Simulation summary

At the PBEsol on HSE06 geometries level, a substitutional manganese impurity (MnSi) in Si (charge -2, spin 5/2, about Td symmetry, nucleus: Si with 4 Si at 2.33 to 2.36 Å, 3.87 Å from the atom with the most spin, mean of 12 alike) (remark: rough, as it's sensitive to the k-mesh; the isotropic part lacks core polarization) shows an isotropic part of the ²⁹Si hyperfine tensor of -4.03 MHz and a ²⁹Si anisotropic HFCC A_aniso (A∥ = A_iso + 2A_aniso) of -0.30 MHz.